First-principles data

crystal & space group & theory & result \\
\hline
half-Heusler TiRhSb & F-43m & r²SCAN + spin-orbit coupling & valence split off energy 0.13 eV; valence spin splitting 0.00 meV; conduction spin splitting 0.00 meV \\
Ba2SeBr2 & R-3m, No. 166 & r²SCAN + spin-orbit coupling & valence split off energy 0.38 eV; valence spin splitting 0.00 meV; valence spin splitting coefficient α 0.00 eV Å; conduction spin splitting 0.00 meV; conduction spin splitting coefficient α 0.00 eV Å \\
YScSe3 & R3c, No. 161 & r²SCAN + spin-orbit coupling & valence split off energy 0.42 eV; valence spin splitting 0.00 meV; conduction spin splitting 4 meV \\
Zn8Se7S & F-43m, No. 216 & r²SCAN + spin-orbit coupling & valence split off energy 0.35 eV; valence spin splitting 0.00 meV; conduction spin splitting 0.00 meV \\
FrBe4As3 & P4/mmm, No. 123 & r²SCAN + spin-orbit coupling & valence split off energy 0.39 eV; valence spin splitting 0.00 meV; valence spin splitting coefficient α 0.00 eV Å; conduction spin splitting 0.00 meV; conduction spin splitting coefficient α 0.00 eV Å \\
HgCd3Te4 & P-43m, No. 215 & r²SCAN + spin-orbit coupling & valence split off energy 0.81 eV; valence spin splitting 0.00 meV; conduction spin splitting 0.00 meV \\
CsRbBrCl & F-43m, No. 216 & r²SCAN + spin-orbit coupling & valence split off energy 0.27 eV; valence spin splitting 0.00 meV; conduction spin splitting 0.00 meV \\
BaLaAgSe2S & Cmcm, No. 63 & r²SCAN + spin-orbit coupling & valence split off energy 0.15 eV; valence spin splitting 0.00 meV; valence spin splitting coefficient α 0.00 eV Å; conduction spin splitting 0.00 meV; conduction spin splitting coefficient α 0.00 eV Å \\
LiSrLaF6 & P3, No. 143 & r²SCAN + spin-orbit coupling & valence split off energy 0.13 eV; valence spin splitting 0.00 meV; conduction spin splitting 2 meV \\
Ag4IBr2Cl & I-42m, No. 121 & r²SCAN + spin-orbit coupling & valence split off energy 0.21 eV; valence spin splitting 0.00 meV; valence spin splitting coefficient α 0.09 eV Å; conduction spin splitting 0.00 meV \\
Cs2Cd2Se2S & C2/m, No. 12 & r²SCAN + spin-orbit coupling & valence split off energy 0.21 eV; valence spin splitting 0.00 meV; valence spin splitting coefficient α 0.00 eV Å; conduction spin splitting 0.00 meV; conduction spin splitting coefficient α 0.00 eV Å \\
BaAgTeBr & P4/nmm, No. 129 & r²SCAN + spin-orbit coupling & valence split off energy 0.62 eV; valence spin splitting 0.00 meV; valence spin splitting coefficient α 0.00 eV Å; conduction spin splitting 0.00 meV; conduction spin splitting coefficient α 0.00 eV Å \\